First-principles data

| Compound | Space group | Case | Theory | Remark | Isotropic ²⁹Si hyperfine parameter A_iso [MHz] | Anisotropic ²⁹Si hyperfine constant b (A∥ = a + 2b) [MHz] |
|---|---|---|---|---|---|---|
| silicon | - | rhodium on a lattice site, charge 0, spin 1/2, about C3v symmetry, nucleus: Si with 4 Si at 2.34 to 2.35 Å, 2.34 Å from the atom with the most spin, mean of 3 alike | PBEsol on HSE06 geometries | sensitive to the k-mesh; the isotropic part lacks core polarization | 1.31 | 0.40 |
| 4H-silicon carbide | P6₃mc, hexagonal | interstitial titanium, 4H polytype, charge 0, spin 1, about Cs symmetry, nucleus: Si with 4 C at 1.86 to 1.98 Å and 1 Ti at 2.45 Å, 2.45 Å from the atom with the most spin, mean of 2 alike | DD-PBE0 on HSE06 geometries | the ground state is unsure; the isotropic part lacks core polarization | 11.1 | 0.82 |